DFT results

Sr5N2Se2 (C2/m), at 2 GPa
functional: N12-SX
calculated smallest direct gap: 1.783 eV